Crystal	Symmetry	System	Method	Remark	Result
monoclinic HfO2	-	phosphorus incorporated on the hafnium sublattice (P(Hf)), -1 charge state, P relaxed off-center, excluding scattering by free carriers, orientationally averaged	PBEsol (partly with r²SCAN force constants) + T-matrix and Boltzmann transport	the same calculation in r2SCAN missed its lab check on dopants that give free carriers; the defect's scattering is probably a little low; the host's anharmonic force constants fit less well than usual	defect concentration nd that lowers κL by 10% at room temperature 5.7e+19 per cm³; defect concentration nd that lowers κL by 50% at room temperature 8.7e+20 per cm³
m-ZrO2	-	titanium interstitial defect (Ti(i))	r²SCAN with HSE06 band edges	a lower state may be missing; an unsure finite-size correction; such peaks were too low in GaN	peak emission energy Eem for electron capture at charge +4 (if radiative) 1.70 eV
adsorbed Ta(HBr)(NH)Br4 species on the N-terminated (10-11) facet of ε-phase TaN	-	-	rev-vdW-DF2	this method missed its lab check; some starts fell apart, so it may be short-lived	E_form using solid Ta and HBr, NH3 and H2 gases as references -6.52 eV
Ir_i in amorphous TaB2	-	starting positions at the largest voids, after relaxation, mean over sites	RPBE on r²SCAN geometries	not checked against measurements; a learned potential made the glass	incorporation energy with respect to bulk Ir 0.22 eV
amorphous InGaZnO4 (cooled at 3 K/ps)	-	O atom (neighbours Ga at 1.85 Å (which has 4 O), Ga at 2.04 Å (5 O), Ga at 2.19 Å (5 O), In at 2.19 Å (7 O)), defect-free, quenched sample 7	r²SCAN ΔSCF	not checked against measurements; a learned potential made the glass	O 1s core-level shift (CLS) from the mean O binding energy in the pristine film -0.21 eV
amorphous In-Ga-Zn oxide (In:Ga:Zn = 4:1:1)	-	O atom (bonded to 3 In and 1 Ga; 3.12 Å from the defect) at an O vacancy holding one H (charge -1; as H on metal; the missing O was bonded to 3 In and 1 Zn; nearest metals Ga at 1.7 Å, In at 1.7 Å, In at 2.5 Å, In at 2.9 Å and Zn at 3.2 Å)	HSE06 on r²SCAN geometries	such values missed their lab check; a learned potential made the glass; metals trap two of the electrons, and in HSE06 such forms are almost never as stable as charge +1; the sign means little, as η is near 1	C_Q(¹⁷O) 2.68 MHz
tetragonal P4mm PbTiO3(001) ferroelectric capacitor with Pt(001) electrodes under short-circuit boundary conditions	-	9 cation planes thick, ending in TiO2, fcc Pt strained to fit the film, abrupt single-domain model	LDA on r²SCAN+rVV10 geometries	the same calculation in HSE06 missed its lab check; the film is so thin that its interfaces distort its middle; a band edge is near the Fermi level in r2SCAN+rVV10, so carriers may spill into the film	φBn at the interface where P points from the electrode into the film 0.54 eV; electron injection barrier at the electrode to which the polarization points -0.07 eV; hole Schottky barrier height with polarization pointing away from the interface 1.06 eV; p-type SBH (polarization into the interface) 1.67 eV
isolated Au adatom on the clean (010) surface of NiSi (space group Pnma, shortest axis b)	-	-	transition-state theory on rev-vdW-DF2 with r²SCAN+rVV10's prefactor	the same calculation in r2SCAN+rVV10 missed its lab check on barriers; the thin slab distorts; the surface is metastable, as it has a lower form	single-path hopping rate in the most favorable direction at 25 °C 5.4e+09 s⁻¹; single-path hopping rate in the most favorable direction at 100 °C 1.7e+10 s⁻¹; single-path hopping rate in the most favorable direction at 250 °C 6.2e+10 s⁻¹
interstitial metal atom, K, in organosilicate low-k dielectric (SiCOH) with [CH3]/[Si] = 2/3	-	+1 charge state, average over supercells	r2SCAN	the glass is a bond-switching model	Bader atomic charge of K at the migration starting point 0.91 e; total magnetic moment in the initial state of migration 0 μB; shortest interatomic distance to K in the initial state of migration 2.73 Å; glass strain energy at the initial minimum of the migration path 0.30 eV
Hf at the Cu(111)/bcc Ta(110) coincidence interface	-	one impurity atom per 0.78 nm², near-coincidence match of 14:10 surface cells, in-plane rotation 10.2°, misfit accommodated by straining the tantalum 3.1% and -2.7%	PBEsol	the same calculation in r2SCAN missed its lab check; an idealized interface, with no sites tried inside the Ta; the conductor would break within itself first	Rice-Wang change in work of separation per solute atom, solute on the Ta fracture surface (negative if embrittling) 1.10 eV
alpha-Al2O3	-	gold incorporated on the aluminum sublattice (Au(Al)), q = -2, Au relaxed off-site, no electron–phonon scattering, defect density 1e20 cm⁻³	HSE06 (partly with r²SCAN force constants) + T-matrix and Boltzmann transport	the same calculation in r2SCAN missed its lab check on dopants that give free carriers; the defect's scattering is probably a little low	avg. phonon-defect relaxation rate 1/τ_def (f = 2 THz) 52 ns⁻¹; avg. phonon-defect relaxation rate 1/τ_def (f = 3 THz) 160 ns⁻¹; avg. phonon-defect relaxation rate 1/τ_def (f = 4 THz) 53 ns⁻¹; avg. phonon-defect relaxation rate 1/τ_def (f = 6 THz) 140 ns⁻¹; avg. phonon-defect relaxation rate 1/τ_def (f = 8 THz) 190 ns⁻¹; avg. phonon-defect relaxation rate 1/τ_def (f = 12 THz) 230 ns⁻¹
SiH2Cl2 + Si2H6 → SiH3SiH2Cl + SiH3Cl (silylation, gas phase)	-	-	transition-state theory with Eckart tunneling on PW6B95-D3(BJ)//ωB97X-D3(BJ)	not checked against measurements	log10 of the high-pressure-limit rate constant (cm³ molecule⁻¹ s⁻¹) at 100 °C -44.1; log10 of the high-pressure-limit rate constant (cm³ molecule⁻¹ s⁻¹) at 200 °C -37.8; log10 of the high-pressure-limit rate constant (cm³ molecule⁻¹ s⁻¹) at 300 °C -33.6; log10 of the high-pressure-limit rate constant (cm³ molecule⁻¹ s⁻¹) at 400 °C -30.7
hydrogen-terminated silicon (111) surface with a single hydrogen atom on every outermost silicon atom	-	ordered monolayer of the alkene C8H8 (Si-H* + R-CH=CH2 → Si-CH2CH2R*, R = phenyl), Γ = 3.91 molecules nm⁻², 2/cell	rev-vdW-DF2	this kind of calculation missed its lab check	ML thickness (top atom of uncoated substrate to top atom of film, leaving out H) 6.8 Å
low-cristobalite SiO2(101) (single-silanol coverage: 4.9 nm⁻²)	-	band of the skeletal bend at C bonded to Mo and O (mixed with the skeletal bend at Mo bonded to five C and O; the 2nd highest in wavenumber of 4 such; 3 modes per cell) at the reacting site after the step Mo(CO)6 → Mo(CO)5* + CO, cell area 1.6 nm²	r²SCAN+rVV10	not checked against measurements; the product may have lower forms	per-cell infrared absorption intensity for light polarized normal to the surface 0.1 km/mol
interstitial H near the interface of SiO2 on Si(111)	-	2.0 Å into the amorphous SiO2 from interface 2, bonded to 1 O at charge +1, bonded to 1 H at charge -1	HISS	one site in one model; shallow levels aren't counted; the defect moves or rebonds away from this site	q(EF = E_VBM), Si 1 e; stable charge state at the Si CBM -1 e
gas-phase dissociative electron attachment e⁻ + SiH3(CH2tBu) → SiH2(CH2tBu)⁻ + H	-	-	PBE0-D3(BJ)//ωB97X-D3(BJ)	not checked against measurements	thermodynamic threshold energy at 0 K 2.56 eV
gas-phase reaction Ti(NMe2)3(OtBu) → Ti(NMe2)3(OH) + Me2C=CH2	-	-	CCSD(T)//ωB97M-V	not checked against measurements	ΔH‡_298K for a single step 256.0 kJ/mol
one F atom on free-standing monolayer 1H-MoS2 with O in place of one S of the upper face	-	where it lands from below	r²SCAN+rVV10	-	calculated HOMO–LUMO gap at the Γ point in a periodic sheet of 81 atoms 0.83 eV
Si2N2O	Cmc2_1	phosphorus incorporated on the silicon sublattice (P(Si)), q = -2, S = 1/2, approximately C1 symmetry	DD-PBE0 on HSE06 geometries	this charge is never the stable one	total net spin on nitrogen atoms 0.21 electrons; total net spin on oxygen atoms 0.08 electrons; total net spin on phosphorus atoms 0.67 electrons; total net spin on silicon atoms 0.04 electrons
CdTe	F-43m	O on Te's site at the perfect screw dislocation, Burgers vector 1/2⟨110⟩, line along ⟨110⟩, core structure: shuffle set, in the middle of a six-membered ring, one defect per 18.5 Å of line	r2SCAN	this method missed its lab check in Si	dislocation binding energy of the defect with charge 0, positive if attractive 0.56 eV
the gas-phase ligand exchange MoBr4 + SiH2Cl2 → MoBr3Cl + SiH2BrCl	-	-	CCSD(T)//ωB97X-D3(BJ)	not checked against measurements	heat of reaction ΔH at 298 K 15.2 kJ/mol
a-In–Ga–Zn–O with cation ratio In:Ga:Zn = 3:1:1	-	O atom (neighbours Ga at 1.82 Å (which has 4 O), In at 2.07 Å (5 O), In at 2.09 Å (6 O)), quenched, defect-free, sample ID 4, 1 eV broadening applied, energy calibrant: measured ZnO peak	r²SCAN with a full core hole	such values missed their lab check; a learned potential made the glass	O K-edge absorption threshold (taken at a cross-section of 0.25 Mb) 532.01 eV; intensity-weighted mean energy of the O K-edge absorption (528–548 eV) 538.81 eV; O K-edge XANES peak energy (peak 1 of 4) 534.8 eV; O K-edge XAS peak position (peak 2 of 4) 537.2 eV; O K-edge absorption peak energy (3rd of 4 peaks) 540.3 eV; O K-edge XAS peak position (4th of 4 peaks) 545.3 eV
beta-Si3N4	P63/m	interstitial Au, charge -1, atom: N with 3 Si at 1.72 to 1.77 Å, 4.4 Å from the defect	PBEsol ΔSCF on r²SCAN geometries	such values missed their lab check	ΔEB(N 1s) relative to the same site in the perfect lattice -0.55 eV; N 1s core-level shift with respect to the site-averaged pristine bulk value -0.84 eV
interstitial-type O defect in an electrode/dielectric/electrode stack of Pt(111) and amorphous HfO2	-	9.3 Å from the outer electrode plane, interface 2, amorphous HfO2 region, 9.9×10¹³ per cm²	r2SCAN	one site in one model; the defect moves or rebonds away from this site; includes another atom's leaving its site; includes a wider rearrangement of the stack; only one void was searched; not checked against measurements	defect formation energy for electrons exchanged with the electrode Fermi level, with respect to O2 molecules -0.80 eV